monoclinic CsAsP2O7 (space group No. 5) by HSE06 -> calculated direct band gap 6.39 eV, calculated E_g^SOC 6.29 eV
tetragonal CdKP (space group No. 129), temperature: 300 by Boltzmann equation in PET-MAD, on a structure that the potential relaxed and DFT didn't -> off-diagonal share of the lattice thermal conductivity at 300 K in an MLIP-based BTE calculation 2.92 %, MLIP-BTE ratio of four-phonon to total scattering for heat-conducting modes at T = 300 K 10.3 %, mean free path above which phonons carry half of the heat at 300 K (Boltzmann transport, machine-learned potential) 18.7 nm, lattice contribution to the a-axis thermal conductivity at 300 K (MLFF + BTE) 3.06 W/m-K, lattice thermal conductivity along the b axis at 300 K from the Boltzmann transport equation with a machine-learning potential 3.06 W/m-K, lattice thermal conductivity along [001] at 300 K obtained by solving the BTE with MLIP force constants 1.53 W/m-K
orthorhombic V2O5 (space group No. 40) by G0W0@r2SCAN -> calculated lowest direct G₀W₀ quasiparticle gap including SOC 2.93 eV, lowest direct bandgap relative to the fundamental bandgap (one-shot GW with spin-orbit interaction) 0.00 eV
tetragonal Na5C2N7 (space group No. 139) by r2SCAN -> volume 13.1 Å³ per atom
HgIn6Te4 (space group P-1), (10-1) surface by r2SCAN+rVV10 (remark: perhaps lowered by a distortion) -> surface energy σ 0.36 J m-2
rhombohedral Mg3H4O (space group No. 166) by r2SCAN+rVV10 -> net magnetization 0.00 μB per atom
trigonal In5KTe6 (space group No. 164), spin-orbit: if heavy by the Boltzmann equation for a metal (on r2SCAN's electron-phonon coupling, with PBEsol's spin-orbit correction) -> phonon-limited electrical resistivity at 300 K (r2SCAN, including any spin-orbit correction) 57.26 μΩ cm, ρ_ph(300 K) along the most conductive axis 38.94 μΩ cm, resistivity anisotropy ρ_max/ρ_min 25.01, electron mean free path λ at 300 K (r2SCAN, with any SOC correction) 5.4 nm, τ_Drude (300 K, r2SCAN, SOC-corrected where applicable) 6.1 fs, r2SCAN square-wire resistivity ρ (w = 8 nm, T = 300 K, any SOC correction included) 52.7 μΩ cm
cubic Li16O7 (space group No. 225), element: O by harmonic phonons in HSE06 (as a correction to r2SCAN's) -> minimum Γ-point optical mode frequency with the HSE06 hybrid functional (imaginary modes negative) 196 1/cm, maximum HSE06 phonon frequency at Γ (no NAC) 717 1/cm, wavenumber of the softest cell-doubling phonon with the HSE06 hybrid functional (negative when imaginary) 146 1/cm, wavenumber of the largest imaginary mode at the HSE06 level (written as negative, 0 if absent) 0 1/cm, highest HSE06 phonon frequency 717 1/cm, HSE06 mean phonon frequency ⟨ω⟩ 422 1/cm
Au (space group Im-3m) by r2SCAN, harmonic -> r2SCAN frequency of the softest cell-doubling mode (imaginary shown as negative) 1 1/cm, frequency of the most unstable phonon mode from r2SCAN (negative, or 0 if all modes are stable) -13 1/cm, maximum phonon wavenumber at the r2SCAN level 143 1/cm
orthorhombic Hg2GeSe4 (space group No. 70), (131) facet by r2SCAN+rVV10 (remark: perhaps lowered by a distortion) -> surface energy σ 0.23 J m-2
orthorhombic Hf2PbBaSe2S4 (space group No. 31) by HSEsol -> volume 24.2 Å³ per atom
hexagonal Ga2In7Ni9 (space group No. 189) by r2SCAN -> electron-phonon resistivity at 300 K 8.8 μΩ cm